DFT results

compound, case, method, remark, out-of-plane IR intensity per cell [km/mol]
α-cristobalite SiO2(101) with a single-silanol density of 4.9 nm⁻², "band of the O-H stretch of weakly hydrogen-bonded OH bonded to Si (one mode per cell) at the reacting site before the step O-HfCl3* + H2 → O-HfHCl2* + HCl (earlier: HfCl4 binds at O-H and loses Cl as HCl), 1.6 nm² cell", rev-vdW-DF2, not checked against measurements, 73